At the r²SCAN+D3(BJ) level, Sc₂SSeTe (space group P2₁/m, #11) shows a d_avg (Sc site to first-shell neighbours) of 2.688 angstrom.
At the r²SCAN level, Sc₄SnO₈ (space group C2/m, #12) shows a d_avg (Sc site to first-shell neighbours) of 2.069 angstrom.